formula & space group & method & remark & effective mass of electrons [m_0] & lab value \\
\hline
KNaSnF6 & P312 & r2SCAN+SOC & - & 0.73 & - \\
Al3PAsSb & C222 & DFT (PBEsol) & - & 0.31 & - \\
Hg2SiSe4 & I-4 & r2SCAN meta-GGA & - & 0.15 & - \\
Rb4 S4 Se1 Te1 & No. 8 & DFT (PBEsol) & - & 0.59 & - \\
F2 Li2 O6 Se1 Te1 & No. 8 & r2SCAN+D4 & - & 0.87 & - \\
Mg2 O7 Ta2 & No. 12 & HSEsol & - & 1.75 & - \\
Zn4Sn3GeN8 & P1 & DFT (PBEsol) & - & 0.07 & - \\
K2TeS2 & Cmc21 & r2SCAN meta-GGA & doubtful & 0.50 & - \\
F6 Na2 Ti1 & No. 189 & BLYP & - & 2.82 & - \\
Ga4 Ge1 Se2 Si1 & No. 82 & r2SCAN+D3(BJ) & - & 0.08 & - \\
As5 Ga2 In3 & No. 44 & HISS & - & 0.05 & Ga0.4In0.6As (alloy, F-43m): electron mass = 0.038 m_e (300 K, n-type, n = 1e18 to 1e19 cm-3, infrared reflectivity) \\
Br3 Cl1 Pb4 Te2 & No. 8 & MS-B86bl & - & 0.25 & - \\
Ba4 Ge1 Si1 Te8 & No. 6 & PBEsol+D3(BJ) & doubtful & 0.64 & - \\
Na3CrH6 & R-3 & r2SCAN meta-GGA & - & 0.89 & - \\
Ba3 S5 Si1 & No. 140 & mBEEF & - & 1.56 & - \\
Mg1 Se3 Zn2 & No. 157 & AM05 & - & 0.13 & - \\
Cd1 F4 In2 & No. 139 & rVV10 & - & 0.31 & - \\
Cl6 Rb2 Te1 & No. 87 & DFT (PBEsol) & - & 0.62 & - \\
C6 N6 Na2 Os1 Zn1 & No. 225 & TASK & - & 1.21 & - \\
Ba2 O1 Sb2 Zn2 & No. 194 & r2SCAN meta-GGA & - & 0.27 & - \\
Al1 Ca3 Ga2 O14 Si2 Ta1 & No. 5 & r2SCAN meta-GGA & - & 0.94 & - \\
Bi2 Ge1 Se4 & No. 160 & r2SCAN meta-GGA & - & 0.27 & - \\
In2AlGaS4 & P1 & BEEF-vdW & - & 0.50 & - \\
Br4 Cs2 I2 Te1 & No. 139 & HSE06 hybrid DFT & - & 0.42 & - \\